Formula & System & Functional & Remark & Result \\
\hline
Se-doped AlP (F-43m, 7.6×10²⁰ cm⁻³, 3.12% of P sites substituted) & periodic array of neutral dopants, at the undoped r2SCAN lattice & r2SCAN & the same calculation in HSE06 missed its lab check & spin-orbit-induced relative change in m*$_{opt}$ of the undoped host at equivalent rigid-band electron doping 0.0 % \\
ZnSe (F-43m) with Br on 3.12% of the Se sites (6.9×10²⁰ cm⁻³) & periodic array of neutral dopants, at the undoped r2SCAN lattice & r2SCAN & the same calculation in HSE06 missed its lab check & spin-orbit-induced relative change in m*$_{opt}$ of the undoped host at equivalent rigid-band electron doping 0.0 % \\
Si-doped BP (F-43m, 6.25% of P sites substituted, 2.7×10²¹ cm⁻³) & periodic array of neutral dopants, at the undoped r2SCAN lattice & r2SCAN & the same calculation in HSE06 missed its lab check & effect of spin-orbit interaction on the optical effective mass m*$_{opt}$ (pure host, rigid bands, equal hole count) 1 % \\
fluorine-doped TiO$_{2}$ in the anatase (I41/amd) structure (F on 0.781% of O sites, 4.6×10²⁰ F atoms per cm³) & periodic array of neutral dopants, at the undoped r2SCAN lattice & r2SCAN & the same calculation in HSE06 missed its lab check & spin-orbit-induced relative change in m*$_{opt}$ of the undoped host at equivalent rigid-band electron doping 0.0 % \\
Si-doped AlAs (F-43m, 6.8×10²⁰ cm⁻³, 3.12% of Al sites substituted) & periodic array of neutral dopants, at the undoped r2SCAN lattice & r2SCAN & the same calculation in HSE06 missed its lab check & spin-orbit-induced relative change in m*$_{opt}$ of the undoped host at equivalent rigid-band electron doping 0.0 % \\
Cd-doped GaSb (F-43m, 5.5×10²⁰ cm⁻³, 3.12% of Ga sites substituted) & periodic array of neutral dopants, at the undoped r2SCAN+rVV10 lattice & r2SCAN & the same calculation in HSE06 missed its lab check & effect of spin-orbit interaction on the optical effective mass m*$_{opt}$ (pure host, rigid bands, equal hole count) 27 % \\
cubic BN (F-43m) doped with Se on 3.12% of the N sites (2.7×10²¹ cm⁻³) & periodic array of neutral dopants, at the undoped r2SCAN lattice & r2SCAN & the same calculation in HSE06 missed its lab check & spin-orbit-induced relative change in m*$_{opt}$ of the undoped host at equivalent rigid-band electron doping 0.0 % \\
Se-doped AlAs (F-43m, 3.4×10²⁰ cm⁻³, 1.56% of As sites substituted) & periodic array of neutral dopants, at the undoped r2SCAN lattice & r2SCAN & the same calculation in HSE06 missed its lab check & spin-orbit-induced relative change in m*$_{opt}$ of the undoped host at equivalent rigid-band electron doping 0.0 % \\
Cd-doped SiGe (F-43m, 7.3×10²⁰ cm⁻³, 3.12% of Ge sites substituted) & ordered alloy, periodic array of neutral dopants, at the undoped r2SCAN lattice & r2SCAN & the same calculation in HSE06 missed its lab check & effect of spin-orbit interaction on the optical effective mass m*$_{opt}$ (pure host, rigid bands, equal hole count) 5 % \\
silicon-doped GaAlAs$_{2}$ (P-4m2) containing 6.8×10²⁰ cm⁻³ of substitutional Si_Ga (6.25% of that sublattice) & ordered alloy, periodic array of neutral dopants, at the undoped r2SCAN lattice & r2SCAN & the same calculation in HSE06 missed its lab check & spin-orbit-induced relative change in m*$_{opt}$ of the undoped host at equivalent rigid-band electron doping 0.0 % \\
Zn-doped BAs (F-43m, 3.12% of B sites substituted, 1.1×10²¹ cm⁻³) & periodic array of neutral dopants, at the undoped r2SCAN lattice & r2SCAN & the same calculation in HSE06 missed its lab check & effect of spin-orbit interaction on the optical effective mass m*$_{opt}$ (pure host, rigid bands, equal hole count) 10 % \\
heavily zinc-doped germanium (Fd-3m, 3.12% of sites substituted, 1.4×10²¹ cm⁻³) & periodic array of neutral dopants, at the undoped r2SCAN lattice, conduction band edge taken at L & r2SCAN & the same calculation in HSE06 missed its lab check & effect of spin-orbit interaction on the optical effective mass m*$_{opt}$ (pure host, rigid bands, equal hole count) 7 % \\
Ge-doped BP (F-43m, 6.25% of P sites substituted, 2.7×10²¹ cm⁻³) & periodic array of neutral dopants, at the undoped r2SCAN lattice & r2SCAN & the same calculation in HSE06 missed its lab check & effect of spin-orbit interaction on the optical effective mass m*$_{opt}$ (pure host, rigid bands, equal hole count) 1 % \\